Calculated properties

Crystal  Space group  Case  Theory  Remark  Result
InGaZnO4  P2/m  vacancy of Zn, Ga and Zn ordered in rows, charge -1, spin 1/2, about Cs symmetry  DD-PBE0 on HSE06 geometries  this charge is never the stable one  net spin on all the Ga atoms 0.00 electrons; net spin on all the In atoms -0.02 electrons; net spin on all the O atoms 1.02 electrons; net spin on all the Zn atoms 0.00 electrons
aqueous cleavage of the Sn-O bond of Sn(OH)3-OZn(OH)(H2O)2 (a cluster model of an oxide of In, Ga, Zn or Sn, such as IGZO or ITO) by F⁻  -  3 further explicit waters, etchant at 1 mol/L, a path on which the metal first binds the new group  PBE0-D3(BJ)/SMD//B3LYP-D4  this method missed its lab check; the metal has fewer neighbors than in many solids, so may react far more easily than its film; the metal may hold too few waters; ωB97M-V's barriers on metals are below measured ones; forms with a further bridge, which can be much lower, were left out  Gibbs energy barrier at 25 °C (largest rise from the reactants or any minimum reached first) 49.8 kJ/mol; log10 of the Eyring rate per bond in s⁻¹ (25 °C, 1 mol/L of etchant) 4.1
rock-salt MgO with 2 Be for Mg in 16 formula units  -  one quasi-random cell, (001) film clamped to the lattice of VN, space group P1, pseudocubic axes a ≤ b  r²SCAN+rVV10  not checked against measurements  lattice constant a 4.090 Å; lattice constant b 4.106 Å; lattice constant c 4.210 Å; volume per formula unit 17.67 Å³; largest deviation of a cell angle from 90° 0.5 degrees
Ru  P63/mmc  free-standing (0001) nanofilm (thickness 0.64 nm), 3 atomic layers, 300 K, current along [1-100]  PBEsol on rescaled r²SCAN geometries  not checked against measurements  ballistic conductance per width 13.3 G₀/nm; ballistic conductance per cross-sectional area 1.62 ×10¹⁵ S/m²; ratio to the bulk's ballistic conductance per area 1.14; ratio to the bulk's conductivity (at the same constant relaxation time) 0.974
dissociative electron capture by Ga(NCO) in the gas phase to form Ga⁻ and NCO  -  -  CCSD(T)//ωB97X-D3(BJ)  not checked against measurements; an atom's spin-orbit lowering may be too small  thermochemical threshold energy at 0 K 4.40 eV
gaseous SiMe2(OMe)  -  name: methoxodimethylsilicon  binary-encounter-Bethe (BEB) theory on Hartree-Fock orbitals with an ωB97M-V threshold  not checked against measurements  peak total electron-impact ionization cross section 13.3 Å²; electron energy at the peak of the ionization cross section 74 eV
adsorbate-free cubic-phase TaN(100) with structural distortion  -  F atom (in F6Mo; bonded to Mo, and to Ta of the surface; one of 4 alike) of reacted MoF6 (split into F5Mo (on N and Ta) and F (on Ta)), coverage 0.65 per nm²  r²SCAN ΔSCF on r²SCAN+rVV10 geometries  its lab check passed, but had no case like this; the thin slab distorts; the surface is metastable, as it has a lower form; the slab is probably too thin, so it may be 0.4 eV off; other products may be lower  core-level F 1s binding energy (from the Fermi level, calibrated to one measured line) 684.74 eV
amorphous Al2O3 with 7.2 OH per nm²  -  reaction O-H* + AlMe3 → O-AlMe2* + CH4 (AlMe3 = trimethylaluminium), 1.11 nm² cell, gas at 10 Pa  transition-state theory on HSE06-D3(BJ)//r²SCAN+rVV10  r2SCAN+rVV10 missed its lab check on sticking probabilities; a lower path may exist; includes a surface proton's move; one patch of a glass that a learned potential made; the slab has a lower form  Arrhenius activation energy of the reaction from the adsorbed state (250 °C) 0.37 eV; log10 of the rate constant of the reaction from the adsorbed state in s⁻¹ (250 °C) 9.3
α-quartz SiO2  -  F interstitial adjacent to Ge on the Si site, charge 0, spin 1/2, about C1 symmetry, nucleus: Si with 4 O at 1.60 to 1.67 Å, 1.67 Å from the atom with the most spin  HSE06 hybrid DFT  HSE06, which gave the structure, may spread the hole too far; the isotropic part lacks core polarization  isotropic ²⁹Si hyperfine coupling a 26.0 MHz; axial ²⁹Si hyperfine coupling b (A∥ = a + 2b) -0.73 MHz
Si  -  C interstitial adjacent to a substitutional As impurity, net spin 0 μB at charge +1 and 1 μB at charge 0, in a metastable form at charge 0  r2SCAN meta-GGA  this method missed its lab check  transition level above valence band (+1/0) 0.46 eV; transition level below conduction band (+1/0) 0.32 eV
neutral Ta atom interacting with a neutral Bi atom in vacuum  -  lowest electronic state found, spin-unrestricted  scalar-relativistic r²SCAN  spin-contaminated, so the true ground state's may differ  net number of unpaired spins (1.5 Å apart) 2; net number of unpaired spins (1.6 Å apart) 2
amorphous In-Zn oxide (In:Zn = 5:1)  -  O atom (neighbours In at 2.10 Å (which has 5 O), In at 2.13 Å (5 O), In at 2.14 Å (5 O), Zn at 2.41 Å (5 O); 2.88 Å from the defect) at an O vacancy holding one H (charge +1; as H on metal; the missing O was bonded to 4 In; nearest metals In at 2.0 Å, In at 2.2 Å, In at 2.8 Å, In at 3.0 Å and In at 3.6 Å)  r²SCAN ΔSCF  not checked against measurements; a learned potential made the glass; without the cell's charged background, about 0.2 eV higher per unit of positive charge  core-level O 1s binding-energy shift (relative to its element's mean in the defect-free film) 0.13 eV
gaseous Rh(O)H2⁻  -  singlet, anion of: dihydridooxorhodium  r²SCAN-D4//ωB97X-D3(BJ)  -  electronic energy of the triplet relative to the singlet 0.20 eV
non-crystalline Ga-Zn oxide of metal composition Ga:Zn = 1:1  -  O atom (bonded to 2 Ga and 1 Zn; 2.94 Å from the defect) at interstitial H (charge -1; as H on metal; nearest metals Zn at 1.7 Å, Zn at 1.9 Å, Ga at 2.4 Å, Ga at 3.2 Å and Zn at 3.3 Å)  r2SCAN meta-GGA  not checked against measurements; a learned potential made the glass; usually not the lowest form at this charge; without the cell's charged background, about 0.2 eV higher per unit of positive charge; with the core hole its sign may differ  initial-state O 1s binding-energy shift (relative to its element's mean in the defect-free film) -0.04 eV; initial-state O 1s binding-energy shift (relative to the same atom without the defect) -0.06 eV
Hf0.5Zr0.5O2 (polar orthorhombic, No. 29) doped with Al on 3.12% of cation sites and F on 1.56% of anion sites  -  stress-free, one quasi-random Zr16Hf15AlO63F cell  DFT (PBEsol)  not checked against measurements  computed band gap (counting any defect levels) 4.06 eV
clean (100) surface of TiN  -  reaction C4H9S* + H2 → BuSH + H* at a full inhibitor layer of butanethiol (bound by BuSH → C4H9S* + ½ H2; 5.6 per nm²), 1.78 nm² cell  r²SCAN+rVV10  an unconfirmed saddle  H-S distance at the transition state (a bond that the reaction forms) 1.40 Å; H-H distance at the transition state (a bond that the reaction breaks) 1.43 Å; S-Ti distance at the transition state (a bond that the reaction breaks, shorter of two) 2.65 Å; S-Ti distance at the transition state (a bond that the reaction breaks, longer of two) 3.67 Å; lower bound on the transition state's imaginary frequency 62 cm-1
the gas-phase ion-pair formation e⁻ + CrO3 → CrO2⁺ + O⁻ + e⁻  -  -  CCSD(T)//ωB97X-D3(BJ)  not checked against measurements; some of this molecule's thresholds have a large triples correction  thermochemical threshold energy at 0 K 12.87 eV
cluster of 3 Ag atoms on a 4H-SiC(0001) surface whose top-layer Si atoms are each terminated by a single H  -  lowest form found, unreacted with the surface  DFT (PBEsol)  the same calculation in r2SCAN+rVV10 missed its lab check  binding energy per atom against isolated adatoms (positive if bound) 0.94 eV; energy to detach one atom as an isolated adatom 1.07 eV; energy per atom relative to the bulk metal 1.74 eV; binding energy per atom against free atoms (positive if bound) 1.34 eV
O2 on Se's site in free-standing monolayer 1T-HfSe2  -  -  rev-vdW-DF2  the same atoms are lower as another defect; such values missed their lab check  transition level above valence band (0/-2) 0.34 eV; transition level below conduction band (0/-2) 0.22 eV; transition level relative to the vacuum level (0/-2) -5.35 eV
RuO4 on hydroxylated anatase TiO2(001) with 4.7 terminal OH per nm²  -  coverage 0.78 per nm², intact  HSE06-D3//r²SCAN+rVV10  not checked against measurements; the real surface's reconstruction is left out  adsorption energy (negative if bound) -0.61 eV
monoclinic Ga2O3  -  Mg on the Ga site, on the Ga site with 6 O neighbours at a mean 2.00 Å, net spin 2 μB at charge +1 and 1 μB at charge 0, in a metastable form at charge 0  HSE06 hybrid DFT  the carrier changes its orbital on the way; the host also self-traps holes; from an extrapolated curve; such barriers missed their lab check, and real ones can be far lower  classical capture barrier from the configuration-coordinate curves (hole capture at charge 0) 0.10 eV; Marcus capture barrier (hole capture at charge 0) 0.10 eV
bare RuAl(110)  -  surface Ru atom (bonded to 6 Al and 4 Ru, and to Cl of the adsorbate; 0.1 Å above the adsorbate-free surface's top heavy atom; one of 4 alike) beside intact adsorbed ZrCl4, coverage 1.00 per nm²  r²SCAN+rVV10  -  shortest bond length Ru-Al 2.57 Å; longest bond length Ru-Al 2.61 Å; shortest bond length Ru-Ru 2.97 Å; longest bond length Ru-Ru 3.01 Å; bond length Ru-Cl (to the adsorbate) 2.79 Å
TiHBr3 surface species on an Al3Ti(110) slab with aluminum termination  -  -  rev-vdW-DF2  -  shortest bond from adsorbate Ti to surface Ti 2.73 Å; shortest bond from adsorbate Ti to surface Al 2.81 Å; shortest bond from adsorbate Br to surface Al 2.51 Å; shortest bond from adsorbate H to surface Al 1.73 Å; longest Ti-Br bond length within the adsorbate 2.63 Å; Ti-H bond length within the adsorbate 1.85 Å
N-substituted SiGe (F-43m, 3.12% N occupancy on the Si site, 7.3×10²⁰ cm⁻³)  -  ordered alloy, periodic array of neutral dopants, at the undoped r2SCAN lattice, no spin-orbit coupling  r2SCAN meta-GGA  not checked against measurements  band velocity relative to the undoped band's (corrected for the array's band folding, conduction band, at the level that one electron per dopant would reach) 0.90; spectral weight kept by the unfolded band (conduction band, at the level that one electron per dopant would reach) 72 %; share of the band on N (conduction band, at the level that one electron per dopant would reach) 3.9 %; share of the band on the replaced atom before doping (conduction band, at the level that one electron per dopant would reach) 1.5 %